{"formula": "CdGeAsP", "sg": "I212121", "xc": "DFT-LDA", "energy of mixing from CdGeP2 and CdGeAs2 in the I-42d structure [meV/atom]": 5.613}